Simulation summary

* H-covered Si(001)-2×1, strained by −1.5% in its plane, reaction PH3(g) + H* → PH2* + H2(g) (exchange with a surface group; the two bonds swap partners) at a surface Si atom, 2.29 nm² cell: HSE06-D3(BJ)//r²SCAN+rVV10 (remark: not checked against measurements) adsorption energy before reaction (negative if bound) -0.29 eV, reaction energy (from the separated reactants to the separated products) -0.36 eV, reaction energy (from the separated reactants to the adsorbed products, before desorption) -0.42 eV, desorption energy of the gaseous product 0.06 eV